DFT results

At the r2SCAN+rVV10 level, SrSnN2 (space group I-42d) shows an electron density-of-states effective mass of 0.26 m_e, an electron effective mass in the lightest direction of 0.22 m_e, a heaviest principal electron mass of 0.29 m_e, an energy of the next band above the CBM at the same k-point, relative to the CBM of 2.59 eV, a hole DOS mass of 1.29 m_e and a smallest principal effective mass of holes of 0.41 m_e.

According to r2SCAN+rVV10, GaGeSe (space group P-3m1) has an electron density-of-states effective mass of 0.10 m_e, an electron effective mass in the lightest direction of 0.09 m_e, a heaviest principal electron mass of 0.12 m_e, an energy of the next band above the CBM at the same k-point, relative to the CBM of 0.72 eV, a hole DOS mass of 1.09 m_e and a smallest principal effective mass of holes of 0.30 m_e.